tetragonal CdAlGaS4 (space group I-4), -1% biaxial strain in the (110) plane by MACE-MPA-0 (machine-learned potential) -> strain energy per atom 1.204 meV atom⁻¹, average in-plane stress (tensile positive) -0.834 GPa